DFT results

We ran DFT-LDA on ordered Zr₀.₅Ti₀.₅Si₂ (space group Pmmn) (+3% biaxial strain in the (010) plane) and found that its N(E) within ~0.4 eV of EF is 0.291 states/eV per atom, its strain energy per atom is 20.89 meV per atom and its average of the two in-plane principal stresses (tension taken as positive) is 7.226 GPa.